First-principles data

| Crystal | System | Theory | Remark | Result |
|---|---|---|---|---|
| C on O's site with added H near the interface of amorphous Al2O3 on β-Ga2O3(-201) | 0.8 Å into the β-Ga2O3 from interface 1 | HISS | one site in one model; a metastable level in HSE06; the passivant doesn't stay bonded at the defect; the defect moves or rebonds away from this site; an unsure charge correction; the same calculation in HSE06 missed its lab check | (+7/+6) CTL referenced to the VBM of β-Ga2O3 4.60 eV |
| single O vacancy in the near-interface region of an amorphous SiO2/(010)-oriented β-Ga2O3 structure | 3.1 Å into the amorphous SiO2 from interface 1, at a site bonded to 2 Si | TASK | one site in one model; a metastable level in HSE06; a nearby site is lower; a lower state of another sort isn't counted; the same calculation in HSE06 missed its lab check | (+2/+1) CTL referenced to the VBM of β-Ga2O3 1.96 eV; (+1/0) CTL referenced to the VBM of β-Ga2O3 0.57 eV |